Computed values

Formula; Space group; System; Method; Remark; Surface energy [J/m²]; observed
Fe2CoNi; Pmmm; (110) surface, 4.1 Å film; MACE-MPA-0 (machine-learned potential); -; 1.97; -
Mg₄InSb(112̄0) slab; R3̄m; slab thickness = 4.8 Å; MACE-MPA-0 (machine-learned potential); -; 0.48; -
monoclinic zirconium oxide(001) slab; -; slab thickness = 5.3 Å; PET-OMAD-S+D3(BJ) (machine-learned potential); -; 1.75; ZrO2 (monoclinic, P21/c): mean surface energy 1.9 J/m² (surface enthalpy, derived from calorimetric data)
hcp Au; P63/mmc; (10-10) surface, 5.0 Å film; PET-OMat-S (machine-learned potential); -; 0.58; Au (fcc, Fm-3m): mean surface energy 1.4 J/m²
BaNa2S2; P-3m1; (11-20) surface, 13.6 Å film; PBE; doubtful: it includes the strain energy of another functional's geometry; 0.50; -
PbCdSeTe(112̄0) slab; R3m; slab thickness = 4.4 Å; PBE; -; 0.10; -
MoAg(010) slab; P2₁/m; slab thickness = 8.2 Å; PET-OMat-S (machine-learned potential); -; 1.71; -
IrSbTe; Pca21; (010) surface, 12.8 Å film; PBE; doubtful: it includes the strain energy of another functional's geometry; 0.87; -
Rh₂CdSn(110) slab; Fm3̄m; slab thickness = 6.8 Å; PET-OMat-S (machine-learned potential); -; 0.95; -
α-cadmium(II) sulfate(100) slab; -; slab thickness = 6.6 Å; r2SCAN+D4; doubtful: it includes the strain energy of another functional's geometry; 0.57; -
Ag₂CuSn(010) slab; P2₁/m; slab thickness = 4.6 Å; PET-MAD-S 1.6 (machine-learned potential); -; 0.80; -
In3NPAs; P3m1; (11-20) surface, 8.0 Å film; r2SCAN+rVV10; doubtful: it includes the strain energy of another functional's geometry; 0.57; -
rocksalt hafnium(IV) carbide(001) slab; -; slab thickness = 6.9 Å; LDA; -; 2.15; HfC (phase not stated): mean surface energy 1.825 J/m² (1773 K, multiphase equilibrium)
ordered Hf₀.₅Ti₀.₅O₂(100) slab; I4̄m2; slab thickness = 9.7 Å; LDA; -; 1.12; -
InAlS₃(101̄0) slab; R3̄; slab thickness = 7.3 Å; LDA; doubtful: it includes the strain energy of another functional's geometry; 0.51; -
TiNiS2; Imm2; (010) surface, 11.2 Å film; LDA; doubtful: it includes the strain energy of another functional's geometry; 1.32; -
ordered WGe₀.₅Si₁.₅(010) slab; Amm2; slab thickness = 6.9 Å; PET-MAD-S 1.6 (machine-learned potential); -; 2.04; -
ilmenite-type ZnSnO3; R-3; (0001) surface, 9.4 Å film; PBE+D3; doubtful: it includes the strain energy of another functional's geometry; 0.98; -
karrooite (magnesium dititanate); -; (001) surface, slab thickness = 5.1 Å; rigid-ion Morse (force field); -; 1.44; -
ordered In₀.₅Ga₀.₅As(010) slab; Cm; slab thickness = 6.3 Å; PBE; -; 0.52; -
MgSnSTe(112̄0) slab; R3m; slab thickness = 6.1 Å; r2SCAN; doubtful: it includes the strain energy of another functional's geometry; 0.25; -
tantalum(V) oxide(010) slab; Cmmm; slab thickness = 19.7 Å; WC; doubtful: it includes the strain energy of another functional's geometry; 0.78; -
ordered Sn₀.₅Ge₀.₅O₂(001) slab; P4̄2₁m; slab thickness = 6.1 Å; rigid-ion Morse (force field); -; 1.75; -
SnSi₂CGe₂(112̄0) slab; P3m1; slab thickness = 5.6 Å; PET-MAD-S 1.6 (machine-learned potential); -; 1.22; -
lithium metagallate(001) slab; P4₁2₁2; slab thickness = 6.4 Å; PBEsol; -; 1.43; -
NiFe(112̄0) slab; P6̄m2; slab thickness = 4.9 Å; EAM (force field); -; 1.82; -
Mn3Si; Fm-3m; (110) surface, 7.9 Å film; PBEsol; doubtful: the run may have ended in a false, metastable or unconverged electronic or spin state; 3.06; -
β-trisilicon tetranitride(0001) slab; -; slab thickness = 7.3 Å; r2SCAN; doubtful: it includes the strain energy of another functional's geometry; 3.04; Si3N4 (phase not stated): mean surface energy 1.8 J/m² (clean powder surface)
RuMnO₄(010) slab; Cmmm; slab thickness = 9.6 Å; MACE-MPA-0 (machine-learned potential); -; 0.33; -
ordered W₀.₅Mo₀.₅Si₂(110) slab; C2/m; slab thickness = 5.9 Å; PET-MAD-S 1.6 (machine-learned potential); -; 2.36; -
TiMoN₂(101̄0) slab; P3̄m1; slab thickness = 5.0 Å; PBEsol; doubtful: it includes the strain energy of another functional's geometry; 2.16; -
hafnium(IV) selenide(001) slab; P2₁/c; slab thickness = 6.6 Å; RPBE; doubtful: it includes the strain energy of another functional's geometry; 0.20; -